Simulation summary

When pyrite-type palladium dinitride is calculated with r²SCAN, the D_calc is 7.02 g/cm^3, the ΔE vs. competing phases is 429 meV per atom, the cohesive energy of the solid is 4.13 eV atom⁻¹ and the total DOS at the Fermi energy is 0.04 per eV per atom.

When Ca5Ir19P12 (P-62m) is calculated with r²SCAN, the D_calc is 12.88 g/cm^3, the ΔE vs. competing phases is -10 meV per atom, the cohesive energy of the solid is 5.98 eV atom⁻¹ and the total DOS at the Fermi energy is 0.34 per eV per atom.

When Bi₃InSe₆ (R3m) is calculated with r2SCAN+rVV10, the cell volume per atom is 28.1 Å3/atom.

When AgInI₄ (I4̄) is calculated with QSGW with the vertex, the quasiparticle band gap from QSGW including vertex corrections is 3.71 eV and the smallest direct gap in vertex-corrected quasiparticle self-consistent GW is 3.71 eV.